Computed values

elementary step NH$_2$NH* + * → NHNH* + H* on Ru(10-15) by harmonic transition-state theory on r²SCAN+rVV10//rev-vdW-DF2 (remark: the same calculation in rev-vdW-DF2 missed its lab check on barriers) → log10 of the forward rate coefficient in s⁻¹ at 200 °C 6.7, log10 of the forward rate coefficient in s⁻¹ at 300 °C 7.9, log10 of the forward rate coefficient in s⁻¹ at 400 °C 8.7, log10 of the backward rate constant in site⁻¹ s⁻¹ at 300 °C and unit coverages 1.2
rutile GeO$_2$ (P4$_2$/mnm), Si$_{Ge}$, defect charge q = 0, n$_{def}$ = 1 × 10^20 cm^-3, orientation-averaged by HSE06 (partly with r²SCAN force constants) + T-matrix and Boltzmann transport (remark: the same calculation in r2SCAN missed its lab check) → κ$_L$ at 200 K 83.4 W/m·K, κ$_L$ at 400 K 34.4 W/m·K, κ$_L$ at 600 K 21.9 W/m·K
one bismuth atom on a suspended hexagonal BN single layer containing a double vacancy, transition-state structure for through-plane migration across the sheet by r²SCAN+rVV10 → deformation energy of the sheet 2.63 eV
SiCl adsorbate layer on the mixed Ni–Si termination of NiSi(010) (axis convention b < a < c), supercell area of 1.16 nm² by optB88-vdW//rev-vdW-DF2 (remark: not checked against measurements) → coverage-dependent average formation energy per adsorbate, θ = 0.9 nm⁻², relative to SiH$_4$, HCl and H$_2$ in the gas phase -1.78 eV, coverage-dependent average formation energy per adsorbate, θ = 6.9 nm⁻², relative to SiH$_4$, HCl and H$_2$ in the gas phase -1.93 eV, coverage-dependent average formation energy per adsorbate, θ = 7.8 nm⁻², relative to SiH$_4$, HCl and H$_2$ in the gas phase -1.72 eV, coverage-dependent average formation energy per adsorbate, θ = 8.7 nm⁻², relative to SiH$_4$, HCl and H$_2$ in the gas phase -1.52 eV
zinc-blende SiGe (F-43m), interstitial Fe, an ordered alloy, in its lowest form at each charge by HSE06 (remark: not checked against measurements) → relaxation volume in charge state 0 2.4 Å3, strain derivative of the formation energy in charge state 0 under tensile biaxial strain in the (001) plane -17 meV/%, dE_f/dε (uniaxial stress ∥ [110], tensile ε > 0, q = 0) -8 meV/%
amorphous In-Zn oxide (In:Zn = 1:1), O atom (bonded to 3 In and 1 Zn; 3.84 Å from the defect) at an O vacancy holding one H (charge +1; as H on metal; the missing O was bonded to 4 In; nearest metals In at 2.1 Å, In at 2.2 Å, In at 2.8 Å, Zn at 3.2 Å and In at 3.2 Å) by HSE06 on r²SCAN geometries (remark: such values missed their lab check; a learned potential made the glass; includes a lasting rearrangement of the glass) → ¹⁷O quadrupole coupling C_Q (eQV_zz/h) -3.38 MHz
PtS$_2$ monolayer on a polar single-layer CuInP$_2$S$_6$ substrate, √3×√3 supercell stacked on 1×1 with a 30° rotation, lattice mismatch taken up by the polar layer, whose dipole points away from the PtS$_2$ on its side without Cu by r²SCAN+rVV10 (remark: not checked against measurements) → binding energy between the layers 16.78 meV Å⁻², vertical separation between the closest atomic planes of neighboring layers 3.080 Å, voltage of the top-side vacuum with respect to the bottom-side vacuum -0.658 V, interfacial electron transfer from the polar layer to the PtS$_2$ layer 5.51 ×10¹² cm⁻²
bare Rh(111), N atom (bonded to 2 C and Ta; one of 2 alike) of intact adsorbed Ta(NMe2)5, coverage 1.01 per nm² by PBEsol ΔSCF on r²SCAN+rVV10 geometries (remark: not checked against measurements; at best metastable, as a reacted form is lower; the hole is probably overscreened in this small cell; a charge-transfer final state, so the main line may lie higher) → core-level N 1s binding-energy shift (relative to N bonded to 2 C and Ta in gaseous Ta(NMe2)5, 1.44, 1.45 and 2.03 Å from its heavy neighbours, after adding the adsorbate-free surface's work function) 0.38 eV
cubic zirconium nitride ZrN (Fm-3m), vacancy-mediated Si diffusion, replacing nitrogen, with a nitrogen-site vacancy as its partner by r2SCAN → Bader charge on Si at the saddle point -1.40 e, local magnetic moment on Si in the transition state 0.0 Bohr magnetons, saddle-point relaxation volume 17.0 Å3, closest Si-Zr contact in the saddle-point configuration 2.25 Å
organosilicate glass (SiCOH) with one methyl group to three Si (modelled as Si30C10O55H30), reaction Si-CH3 + HCl → Si-Cl + CH4 of one molecule with one Si-CH3 bond, at one 1.84 Å bond picked for a low transition state, with the attacked Si bonded to 3 O and 1 C, and the leaving C to 3 H and 1 Si at angles of 111°, 111° and 111° to the bond, with the molecule beside it, before it reacts by r²SCAN+rVV10 (remark: the glass is a bond-switching model) → Si–C distance for the scissile bond (attacked to departing atom) 1.83 Å, distance between the attacked Si and the Cl of the molecule 4.21 Å, distance between the Cl of the molecule and the transferred H 1.30 Å, separation between the departing carbon and the hydrogen being transferred 3.87 Å
the reaction CH3C(O)NC* → CH3CO* + CN* on Ir(111) by harmonic transition-state theory on RPBE//rev-vdW-DF2 → log10 of the forward rate coefficient in s⁻¹ at 200 °C -1.7, log10 of the forward rate coefficient in s⁻¹ at 300 °C 0.7, log10 of the forward rate coefficient in s⁻¹ at 400 °C 2.4, log10 of the backward rate constant in site⁻¹ s⁻¹ at 300 °C and unit coverages 2.9
NiCl$_2$(10-14) surface, reaction Ni* + Cl* + H(Me2amd)(g) → Ni(Me2amd)* + HCl(g) (Me2amd = N,N'-dimethylacetamidinate) at a top Ni atom (originally bonded to 5 Cl), 1.44 nm² supercell by rev-vdW-DF2//r²SCAN+rVV10 (remark: not checked against measurements; its electronic state is in doubt) → reaction energy of the ligand's uptake -0.01 eV
a-In-Ga-O (cation ratio In:Ga = 1:1), O atom (bonded to 3 In; 3.92 Å from the defect) at interstitial H (charge -1; as H on metal; nearest metals In at 1.8 Å, Ga at 2.3 Å, Ga at 2.9 Å, In at 3.0 Å and Ga at 3.2 Å) by r2SCAN (remark: not checked against measurements; a learned potential made the glass; usually not the lowest form at this charge; without the cell's charged background, about 0.2 eV higher per unit of positive charge; with the core hole its sign may differ) → initial-state oxygen 1s core-electron binding energy minus its mean value in the film without defects -0.15 eV, O 1s BE shift (initial state only, same atom, defective minus pristine) -0.18 eV
isolated neutral N–Cs diatomic system, zero of energy at infinitely separated atoms, lowest electronic state obtained by scalar-relativistic ωB97M-V (remark: not checked against measurements) → interatomic potential at 0.5 Å 788.0 eV, interatomic potential at 0.6 Å 452.2 eV, interatomic potential at 0.7 Å 276.4 eV, interatomic potential at 0.8 Å 175.5 eV, interatomic potential at 0.9 Å 111.6 eV, interatomic potential at 1 Å 69.31 eV
Ga vacancy with added 3 H near the interface of amorphous Al$_2$O$_3$ on amorphous InGaZnO$_4$, d$_{int}$ = 0.4 Å (in a-InGaZnO$_4$, from interface #1) by HSE06 (remark: one site in one model; the defect moves or rebonds away from this site; includes a wider rearrangement of the stack; not checked against measurements) → E$_B$ (positive = exothermic binding) from 3 atomic H, same charge +3 on both sides of the reaction 12.94 eV, energy required to remove 3 H as free atoms, with E$_F$ at the VBM of amorphous InGaZnO$_4$ 15.08 eV
the gas-phase reaction SnBr4 + H2O → SnBr3(OH) + HBr by ωB97M(2)//PBE0-D3(BJ) (remark: not checked against measurements; the barrier from the reactants' complex may be much higher) → apparent enthalpy barrier of the single step at 298 K, relative to infinitely separated reactants 79.2 kJ mol⁻¹